Computed values

We ran BEEF-vdW on rescaled rev-vdW-DF2 geometries on H-doped Ir(111) (one substitutional H in the topmost layer) (H sits at the side of the vacancy, whose formation is included) (remark: the same calculation in rev-vdW-DF2 missed its lab check on pure metals) and found that its substitution energy (H taken from gaseous ½ H2, Ir returned to solid Ir) is 1.12 eV and its segregation energy ΔE$_{seg}$ referenced to a like site 4.4 Å beneath the surface (negative values favour this site) is -1.11 eV. When one indium atom replacing a host atom in the outermost atomic plane of the stepped (211) face of rhodium is calculated with rev-vdW-DF2 (remark: this method missed its lab check on pure metals), the ΔE for host + InH$_{3}$(g) → host with In in place of one Rh + 3/2 H$_{2}$(g) + Rh(s) is -4.14 eV and the segregation energy ΔE$_{seg}$ referenced to a like site 4.5 Å beneath the surface (negative values favour this site) is -2.01 eV. We ran RPBE on rescaled rev-vdW-DF2 geometries on H substituting for one Si atom at a depth of 4.4 Å in Co/Si-terminated CoSi(100) (H sits at the side of the vacancy, whose formation is included) (remark: the same calculation in rev-vdW-DF2 missed its lab check on pure metals; the clean slab may be magnetic) and found that its substitution energy (H taken from gaseous ½ H2, Si returned to solid Si) is 2.09 eV. When Cl substituting for one Si atom in the top layer of the Ni/Si-terminated NiSi(010) surface (b < a < c setting, Cl relaxes off-site) is calculated with BEEF-vdW on rescaled rev-vdW-DF2 geometries (remark: the same calculation in rev-vdW-DF2 missed its lab check on pure metals), the substitution energy of Cl for Si (Cl referenced to gas-phase HCl minus ½ H$_{2}$, Si to solid Si) is -0.63 eV and the segregation energy ΔE$_{seg}$ referenced to a like site 5.0 Å beneath the surface (negative values favour this site) is -3.84 eV. When boron incorporated at one aluminum lattice site in the surface plane of Al-terminated gamma-phase TiAl(110) (indexed on the four-atom unit cell) is calculated with r²SCAN+rVV10 on rescaled rev-vdW-DF2 geometries (remark: the same calculation in rev-vdW-DF2 missed its lab check on pure metals; the slab may have a lower magnetic state), the ΔE for host + BH$_{3}$(g) → host with B in place of one Al + 3/2 H$_{2}$(g) + Al(s) is 0.05 eV and the segregation energy ΔE$_{seg}$ referenced to a like site 5.5 Å beneath the surface (negative values favour this site) is -0.64 eV. When As substituting for one Si atom at a depth of 1.9 Å in Si-terminated TaSi$_{2}$(10$\bar{1}$2) is calculated with RPBE on rescaled rev-vdW-DF2 geometries (remark: the same calculation in rev-vdW-DF2 missed its lab check on pure metals), the ΔE for host + AsH$_{3}$(g) → host with As in place of one Si + 3/2 H$_{2}$(g) + Si(s) is 0.07 eV and the segregation energy ΔE$_{seg}$ referenced to a like site 4.2 Å beneath the surface (negative values favour this site) is -0.13 eV. When O in place of one Si atom 5.4 Å below the Sc-terminated ScSi(010) surface (axes c < a < b, O relaxes off the site) is calculated with r²SCAN+rVV10 on rescaled rev-vdW-DF2 geometries (remark: the same calculation in rev-vdW-DF2 missed its lab check on pure metals), the O-for-Si substitutional energy with μ(O) = E(H$_{2}$O, gas) − E(H$_{2}$, gas) and μ(Si) = E(solid Si) per atom is 0.06 eV. We ran rev-vdW-DF2 on Al in place of one Ir atom 4.4 Å below the Al/Ir-terminated IrAl(110) surface (remark: this method missed its lab check on pure metals) and found that its formation energy of substitutional Al on the Ir site (referenced to the elemental solids) is 1.85 eV. We ran r²SCAN+rVV10 on rescaled rev-vdW-DF2 geometries on Al in place of one Ti atom 4.7 Å below the Si-terminated C54-TiSi2(111) surface (axes a < b < c) (remark: the same calculation in rev-vdW-DF2 missed its lab check on pure metals; the clean surface is partly reconstructed) and found that its formation energy of substitutional Al on the Ti site (referenced to the elemental solids) is 3.13 eV. When In substituting for one Si atom at a depth of 1.5 Å in Si-terminated IrSi(011) (unit cell with b < a < c) is calculated with rev-vdW-DF2 (remark: this method missed its lab check on pure metals; metastable, as the impurity lies lower away from the site), the ΔE for host + InH$_{3}$(g) → host with In in place of one Si + 3/2 H$_{2}$(g) + Si(s) is 0.06 eV. We ran r²SCAN+rVV10 on rescaled rev-vdW-DF2 geometries on substitutional W at the Mo site 4.6 Å below the Si-terminated (10$\bar{1}$1) surface of hexagonal MoSi$_{2}$ (remark: the same calculation in rev-vdW-DF2 missed its lab check on pure metals) and found that its formation energy of substitutional W on the Mo site (referenced to the elemental solids) is 0.52 eV. We ran BEEF-vdW on rescaled rev-vdW-DF2 geometries on Ge substituting for one Mo atom at a depth of 1.5 Å in Si-terminated Mo$_{3}$Si(110) (germanium relaxes away from the ideal site) (remark: the same calculation in rev-vdW-DF2 missed its lab check on pure metals) and found that its formation energy of substitutional Ge on the Mo site (referenced to the elemental solids) is 0.76 eV and its segregation energy ΔE$_{seg}$ referenced to a like site 4.1 Å beneath the surface (negative values favour this site) is -0.97 eV.